Crystal & Space group & Theory & Result \\
\hline
triclinic Cs$_{3}$CoO$_{3}$Br & #2 & r2SCAN+U & magnetic moment per atom 0.0 μB/atom \\
orthorhombic ZrRhGe & #62 & r2SCAN & magnetic moment per atom 0.0 μB/atom \\
monoclinic NaNbCl$_{6}$ & #5 & r2SCAN+rVV10 & volumetric mass density 2.55 g/cc; energy relative to competing phases 23 meV atom⁻¹; atomization energy per atom 3.68 eV per atom \\
orthorhombic W$_{3}$MnB$_{4}$ & #25 & r2SCAN & volumetric mass density 13.55 g/cc; energy relative to competing phases -2 meV atom⁻¹; atomization energy per atom 6.89 eV per atom; total DOS at the Fermi energy 0.30 per eV per atom \\